Calculated properties

Q: What does harmonic transition-state theory on rev-vdW-DF2 give for H2 dissociation (H2* → 2 H*) on Ir(211) with 2.2 preadsorbed Cp ligands per nm² (1.82 nm² cell) (remark: this method missed its lab check on clean surfaces' barriers; the saddle is mainly another motion than the bond's breaking)?
A: The log10 of the backward rate constant in s⁻¹ (300 °C, per site at unit coverages) is 3.4.

Task: estimate the r2SCAN on HSE06 geometries result for a N vacancy defect complexed with a substitutional Y impurity at the Al site in AlN (charge -2, spin 1/2, about Cs symmetry, nucleus: N with 4 Al at 1.86 to 1.99 Å, 3.53 Å from the atom with the most spin, mean of 2 alike) (remark: in a test radical the isotropic part was over 25% off the all-electron value).
Answer: isotropic ¹⁴N hyperfine coupling a 35.5 MHz and axial ¹⁴N hyperfine coupling b (A∥ = a + 2b) 2.62 MHz